Ce-alloyed polar Pca2₁ Hf₀.₅Zr₀.₅O₂ with Ce on 18.8% of cation sites, unstressed, one Hf₁₃Zr₁₃Ce₆O₆₄ SQS, uniform polarization inversion, SA-type oxygen displacement across the cation planes, Pbcm structure on the path by GGA-PBEsol (remark: the same calculation in r2SCAN+rVV10 missed its lab check; real films switch at far lower fields) -> intrinsic coercive field from the maximum slope of the switching path, forward 14.4 MV/cm, Ec (intrinsic, max. path slope, backward) 13.9 MV/cm
Zn and Ta co-doped wurtzite AlN (33.3% and 16.7% of cation sites, respectively), fully relaxed, one Al₂₄Zn₁₆Ta₈N₄₈ SQS, uniform switching through the layered hexagonal (P6_3/mmc) structure by GGA-PBEsol (remark: the same calculation in r2SCAN+rVV10 missed its lab check; real films switch at far lower fields) -> intrinsic coercive field from the maximum slope of the switching path, forward 11.1 MV/cm, Ec (intrinsic, max. path slope, backward) 13.2 MV/cm
Hf-doped wurtzite GaN with Hf on 18.8% of cation sites and charge-compensating vacancies on 6.25% of cation sites, fully relaxed, one Ga₃₆Hf₉N₄₈ SQS, uniform switching through the layered hexagonal (P6_3/mmc) structure by r2SCAN+rVV10 (remark: this method missed its lab check; real films switch at far lower fields) -> intrinsic coercive field from the maximum slope of the switching path, forward 25.8 MV/cm, Ec (intrinsic, max. path slope, backward) 27.7 MV/cm
Ce-alloyed polar Pca2₁ HfO₂ with Ce on 6.25% of cation sites, uniform switching through the tetragonal structure, (001) film, ε_biax = -2%, one quasirandom Hf₃₀Ce₂O₆₄ cell by r2SCAN+rVV10 (remark: this method missed its lab check; real films switch at far lower fields) -> intrinsic coercive field from the maximum slope of the switching path, forward 17.6 MV/cm, Ec (intrinsic, max. path slope, backward) 17.3 MV/cm